With G0W0+BSE, we obtain for GaSiO3 [P-31m] (+1.5% shear strain between [1-100] and [0001]) a n(589 nm) with excitonic effects of 1.826.

Calculations on orthorhombic strontium zirconium oxide SrZrO3 [Cmcm, orthorhombic] (at 2.5 GPa) with HSE06+BSE yield a n(589 nm) with excitonic effects of 2.166.

Calculations on LaIrH6 [R-3m] (on the lattice of LaCrH6) with HSE06+BSE yield a n(589 nm) with excitonic effects of 2.728.

Calculations on hexagonal SrHOI [P6_3mc, hexagonal] with HSE06+BSE yield a n(589 nm) with excitonic effects of 2.037.